First-principles data

We ran PBEsol on fluorite-type SiO2 in Fm-3m and found that its energy relative to the P3121 phase is 1085 meV/atom.
We ran PBEsol on Se in Pbam, orthorhombic (remark: doubtful: it includes the strain energy of another functional's geometry) and found that its energy relative to the P3121 phase is 93.62 meV/atom.
We ran PBE+U on O2Ti in P6222, hexagonal and found that its energy relative to the P3121 phase is -0.01 meV/atom.
We ran SCAN on AlO4P in I-4, tetragonal (remark: doubtful: it includes the strain energy of another functional's geometry) and found that its energy relative to the P3121 phase is 7.33 meV/atom.
When FePO4 in Cmcm is calculated with revTPSS (remark: doubtful: it includes the strain energy of another functional's geometry), the energy relative to the P3121 phase is 13.09 meV/atom.
When trigonal Te in P3221 is calculated with SCAN (remark: doubtful: it includes the strain energy of another functional's geometry), the energy relative to the P3121 phase is 0.03 meV/atom.
When AlNO4 in I-4, tetragonal is calculated with MACE-MPA-0 (machine-learned potential), the energy relative to the P3121 phase is -60.76 meV/atom.